First-principles data

Calculations on monoclinic Ag4Al7(100) surface [C2/m] (slab thickness = 9.1 Å) with HSE12s yield a computed E_gap of 0.00 eV.